First-principles data

| formula | symmetry | system | functional | remark | result |
|---|---|---|---|---|---|
| clean Co(0001) | - | C atom (bonded to H, 2 C and Ru; one of 5 alike) of intact adsorbed RuCp2, coverage 1.19 per nm² | r2SCAN ΔSCF on r2SCAN+rVV10 geometries | not checked against measurements; partly dissociated, with a bond stretched by over 18%; at best metastable, as a reacted form is lower | C 1s core-level shift relative to C bonded to H, 2 C and Ru in gas-phase RuCp2 (adsorbate-free surface's work function added) -0.41 eV; initial-state part of the C 1s shift (relative to C bonded to H, 2 C and Ru in gaseous RuCp2, after adding the adsorbate-free surface's work function) 1.95 eV; final-state (screening) part of the C 1s shift (relative to C bonded to H, 2 C and Ru in gaseous RuCp2, after adding the adsorbate-free surface's work function) -2.36 eV |
| aqueous [Ag(C5H7O2)(OH)]⁻ | - | linear, singlet, ligand bound by 1 C; ligand, in any protonation state: acetylacetonate | ωB97M-V/SMD//B3LYP-D4 with no outer waters | - | Ag–C(ligand) WBI 0.23; Ag–OH Wiberg bond index 0.30 |
| a-InGaZnO (In:Ga:Zn = 3:1:1) | - | Zn atom (bonded to 4 O; 3.41 Å from the defect) at an O vacancy (charge +2; the missing O was bonded to 2 In and 1 Ga; nearest metals Ga at 2.1 Å, In at 2.2 Å, In at 2.3 Å, In at 3.1 Å and Zn at 3.4 Å) | DFT (r2SCAN) | not checked against measurements; a learned potential made the glass; without the cell's charged background, about 0.2 eV higher per unit of positive charge; with the core hole its sign may differ | initial-state zinc 1s core-electron binding energy minus its mean value in the film without defects 0.24 eV; defect-induced initial-state shift in the Zn 1s binding energy of the same atom -0.09 eV |
| bare ZrN(100) | - | etch step *NH2 + *NH → *N + NH3(g) (NH3 forming from NH2 and a neighbouring NH; once the site has reacted with 3 HF), 1.36 nm² cell | r2SCAN+rVV10 | not checked against measurements; its electronic state is in doubt; other bonds change too; the initial surface may have a lower form | ΔE of reaction to fully separated products, at the best site located 0.81 eV |
| zinc-blende gallium(III) arsenide | - | Ni atom occupying a Ga lattice site (Ni_Ga), in its lowest form at each charge | DFT (r2SCAN) | - | ΔV_rel (q = -2, E_F = E_V) -5.6 Å³; relaxation volume (charge state -2, electron reservoir at the CBM) -41.1 Å³; strain derivative of the defect formation energy, dE_f/dε, for biaxial tension in the (001) plane, q = -2, E_F at the VBM 29 meV/%; rate of change of the formation energy with uniaxial-stress tensile strain along [110], q = -2, Fermi energy at the valence band edge, lowest value over orientations 0 meV/%; max. dE_f/dε over orientations (uniaxial stress ∥ [110], tensile ε > 0, q = -2, E_F = E_VBM) 29 meV/% |
| ZnSe (F-43m) with As on 6.25% of the Se sites (1.4×10²¹ cm⁻³) | - | periodic array of neutral dopants, at the undoped r2SCAN lattice, no spin-orbit coupling | LAK on r2SCAN geometries | not checked against measurements | depth of the Fermi level below the VBM (pristine host, same hole density, compensating jellium) 0.219 eV |
| MgO | Fm-3m | N on O's site next to Ti on Mg's site, charge 0, spin 1/2, about C4v symmetry, nucleus: N with 1 Ti at 1.89 Å and 5 Mg at 2.12 to 2.16 Å, part of the defect, 1.89 Å from the atom with the most spin | r2SCAN on HSE06 geometries | in a test radical the isotropic part was over 25% off the all-electron value | isotropic part of the nitrogen-14 hyperfine tensor -4.66 MHz; ¹⁴N anisotropic hyperfine constant b (A∥ = a + 2b) 0.59 MHz |
| a-InGaZnO (In:Ga:Zn = 1:4:1) | - | O atom (neighbours Ga at 1.80 Å (which has 4 O), Ga at 1.85 Å (4 O), Ga at 2.30 Å (4 O); 2.71 Å from the defect) at an O vacancy (charge +1; the missing O was bonded to 2 Ga and 1 Zn; nearest metals Ga at 1.7 Å, Ga at 2.5 Å, Zn at 2.6 Å, Ga at 2.9 Å and Ga at 3.5 Å) | HSE06 on r2SCAN geometries | a learned potential made the glass; it may ionize in a larger cell; this form is never the stable one in HSE06 | site-projected s spin magnetisation (PAW sphere) 0.014 electrons; l = 1 projected spin population in the atom's PAW augmentation sphere 0.027 electrons |
| ordered Hf₀.₅Zr₀.₅O₂ | Pc | Sr-Sr pair (Sr_Hf–Sr_Hf), polar orthorhombic phase, Hf and Zr in alternate (001) planes, charge -2 | DFT (r2SCAN) | - | Bader charge on a single O atom at 3.0 Å from the defect centre -1.31 e; Bader charge on a single O atom at 3.1 Å from the defect centre -1.34 e; Bader charge on a single Zr atom at 3.1 Å from the defect centre 2.63 e; Bader charge on a single O atom at 3.5 Å from the defect centre -1.36 e; Bader charge on a single O atom at 3.6 Å from the defect centre -1.32 e; Bader charge on a single O atom at 3.9 Å from the defect centre -1.33 e |
| Al(dmap)Cl2 adsorbed on Al/Cu-terminated η2-CuAl(001) (axes b < c < a) | - | dmap: 1-dimethylamino-2-propoxide | detailed balance with unit sticking on r2SCAN+rVV10//rev-vdW-DF2 | the same calculation in rev-vdW-DF2 missed its lab check on binding energies | lg(k_des/s⁻¹) at T = 200 °C -4.3; lg(k_des/s⁻¹) at T = 300 °C -0.4; lg(k_des/s⁻¹) at T = 400 °C 2.3 |
| baddeleyite-type hafnia | - | Ti-N pair (Ti_Hf–N_O), charge -1, on the O site with 4 Hf at 2.14 to 2.25 Å | DFT (r2SCAN) | such values missed their lab check | ΔE_B(O 1s) w.r.t. perfect bulk (initial-state approx., 1 atom, 3.2 Å from defect center) -0.18 eV; ΔE_B(O 1s) relative to the perfect crystal (initial state, mean of 2 atoms 3.3 Å from the defect centre) -0.23 eV; ΔE_B(O 1s) w.r.t. perfect bulk (initial-state approx., 1 atom, 3.4 Å from defect center) -0.20 eV; ΔE_B(O 1s) w.r.t. perfect bulk (initial-state approx., 1 atom, 3.6 Å from defect center) -0.19 eV; ΔE_B(O 1s) w.r.t. perfect bulk (initial-state approx., 1 atom, 4.7 Å from defect center) -0.30 eV |
| AsH₃ precursor or reactant on an unpassivated β-Si₃N₄(0001) surface | - | coverage 0.67 per nm², intact | r2SCAN+rVV10 | the surface is metastable, as it has a lower form; at best metastable, as a reacted form is lower in r2SCAN+rVV10 | shortest bond from adsorbate As to surface Si 2.43 Å; largest As-H bond length change upon adsorption -0.034 Å |
| alpha-SnO | P4/nmm | K on Sn's site next to interstitial H, charge 0, atom: O with 1 H at 0.98 Å, 3 Sn at 2.28 to 2.39 Å and 1 K at 2.79 Å, 1.0 Å from the defect | HSE06 ΔSCF on r2SCAN geometries | such values missed their lab check | O 1s core-level shift relative to the perfect crystal 1.41 eV |
| ruthenium metal | P6₃/mmc | Pt randomly substituted for Ru, 12.0 per 100 lattice sites | DFT (PBEsol) | - | d_min(Pt–Pt) 2.66 Å; closest Pt···Ru contact 2.61 Å; d_min(Ru–Ru) 2.55 Å |
| LuCu₂ | Imma | (101) top surface, current along [11-1], single crystal with fully diffuse surfaces | r2SCAN + a Boltzmann size-effect model | not checked against measurements; its bulk resistivity comes from a calculation that missed its lab check | 295 K resistivity of a 5 nm-thick film 35.2 uOhm cm; 295 K resistivity of a 10 nm-thick film 28.7 uOhm cm; 295 K resistivity of a 20 nm-thick film 25.4 uOhm cm |
| molybdenum mononitride | Pnma | Sn diffusion by exchange with a vacancy, on Mo's site, paired with a vacancy of Mo, axes b < c < a | RPBE on r2SCAN geometries | not checked against measurements; the perfect host can distort, which makes this less sure; a structure wasn't relaxed in its final electronic state | binding energy of the solute–vacancy pair (positive values mean binding) 1.05 eV |